DFT results

| formula | symmetry | system | theory | surface energy per unit area [J m-2] |
|---|---|---|---|---|
| Ca$_{2}$Pd$_{6}$Sb | C2/m | (201) surface | DFT (r2SCAN) | 1.09 |